Simulation summary

SrHfPt (P4/nmm)
functional: DFT-PBEsol
lowest optical-branch frequency at the BZ center (negative for an imaginary mode): 65.39 1/cm
basal-plane ρ_e-ph at 300 K: 20.67 micro-ohm cm
phonon-limited resistivity along the c axis at 300 K: 169.2 micro-ohm cm
λ_ep: 0.299
electron mean free path λ (300 K): 6.631 nm

Zr3SeS5 (R3), under biaxial strain of +1% in the (0001) plane, other dimensions fixed
functional: r²SCAN+D3(BJ)
lowest optical-branch frequency at the BZ center (negative for an imaginary mode): 64.63 1/cm

MnRh2Al3 (P4/mmm)
functional: PET-OMat-S (machine-learned potential)
lowest optical-branch frequency at the BZ center (negative for an imaginary mode): 114.3 1/cm

Ga2B2AsBi3 (C2)
functional: SevenNet-0 (machine-learned potential)
remark: doubtful: it relaxed to a cell whose proportions differ from the given one's by over 8%
lowest optical-branch frequency at the BZ center (negative for an imaginary mode): 33.17 1/cm

Ba3Ti2O7 (Fmm2), at 5 GPa
functional: DFT-PBEsol
lowest optical-branch frequency at the BZ center (negative for an imaginary mode): 67.91 1/cm
one-third of the trace of the high-frequency dielectric tensor: 5.733
directionally averaged long-wavelength refractive index: 2.394

Cd2SrWO6 (C2/m)
functional: DFT-PBEsol
lowest optical-branch frequency at the BZ center (negative for an imaginary mode): 24.67 1/cm
one-third of the trace of the high-frequency dielectric tensor: 5.493
directionally averaged long-wavelength refractive index: 2.344

CaMg2Cd2 (I4/mmm), using the CaMg2Zn2 cell parameters
functional: HSE12s
lowest optical-branch frequency at the BZ center (negative for an imaginary mode): 76.91 1/cm

Pt2CuIn (P4/mmm)
functional: DFT-r2SCAN
lowest optical-branch frequency at the BZ center (negative for an imaginary mode): 95.60 1/cm

Ag2CdGeSe2Te2 (Fmm2)
functional: DFT-r2SCAN
lowest optical-branch frequency at the BZ center (negative for an imaginary mode): 22.14 1/cm
orientation-averaged phonon thermal conductivity at 300 K: 0.739 W m⁻¹ K⁻¹
lattice thermal conductivity (κ_xx + κ_yy + κ_zz)/3 at 300 K with one isotope per element: 0.743 W m⁻¹ K⁻¹

HfZrCuIn (I4/mmm), pressure: 15 GPa
functional: DFT-PBEsol
lowest optical-branch frequency at the BZ center (negative for an imaginary mode): 102.7 1/cm

tetragonal barium plumbate, +2% isotropic strain within the (100) plane
functional: DFT-PBEsol
lowest optical-branch frequency at the BZ center (negative for an imaginary mode): -66.75 1/cm

antifluorite Be2Si
functional: DFT (LDA)
lowest optical-branch frequency at the BZ center (negative for an imaginary mode): 371.4 1/cm

TiPtNiZn (I-4m2), -2.25% strain along the [100] axis, no transverse cell relaxation
functional: DFT-r2SCAN
lowest optical-branch frequency at the BZ center (negative for an imaginary mode): 147.4 1/cm

Zn2Ge2P2SbAs (P1), +2.4% biaxial strain in the (001) plane
functional: MACE-MPA-0+D3(BJ) (machine-learned potential)
lowest optical-branch frequency at the BZ center (negative for an imaginary mode): 67.52 1/cm

GaSbO4 (P21/c)
functional: MACE-MPA-0 (machine-learned potential)
lowest optical-branch frequency at the BZ center (negative for an imaginary mode): 123.8 1/cm

A15 Cr3Ge, -3% isotropic strain within the (001) plane
functional: DFT-r2SCAN
lowest optical-branch frequency at the BZ center (negative for an imaginary mode): 157.1 1/cm

GeSi4 (I-4m2)
functional: DFT-r2SCAN
lowest optical-branch frequency at the BZ center (negative for an imaginary mode): 89.44 1/cm

CuBi2CrO6 (C2/m)
functional: DFT-r2SCAN
lowest optical-branch frequency at the BZ center (negative for an imaginary mode): -58.24 1/cm

InGa6As5Sb2 (Imm2), at 3 GPa
functional: PET-OMat-S (machine-learned potential)
lowest optical-branch frequency at the BZ center (negative for an imaginary mode): 27.85 1/cm

Sn2AsI (R-3m)
functional: DFT-PBEsol
lowest optical-branch frequency at the BZ center (negative for an imaginary mode): 57.26 1/cm

V5Pd (Cmmm)
functional: DFT-HSE06
lowest optical-branch frequency at the BZ center (negative for an imaginary mode): 151.5 1/cm

CuZn3Te4 (P-43m), +1% isotropic strain within the (110) plane
functional: DFT-r2SCAN
lowest optical-branch frequency at the BZ center (negative for an imaginary mode): 59.46 1/cm

pyrochlore-type scandium pyrosilicate, under biaxial strain of -3% in the (111) plane, other dimensions fixed
functional: DFT-r2SCAN
lowest optical-branch frequency at the BZ center (negative for an imaginary mode): 75.55 1/cm
one-third of the trace of the high-frequency dielectric tensor: 4.070
directionally averaged long-wavelength refractive index: 2.017
optical birefringence (extraordinary minus ordinary): 0.004
experimental value: unstrained Sc2Si2O7 (thortveitite, C2/m): refractive index 1.793 (single crystal, at 589 nm, middle principal value)

HfTiMoPd (P4mm)
functional: DFT-PBEsol
lowest optical-branch frequency at the BZ center (negative for an imaginary mode): 102.6 1/cm
basal-plane ρ_e-ph at 300 K: 18.07 micro-ohm cm
phonon-limited resistivity along the c axis at 300 K: 24.95 micro-ohm cm
λ_ep: 0.393
electron mean free path λ (300 K): 7.432 nm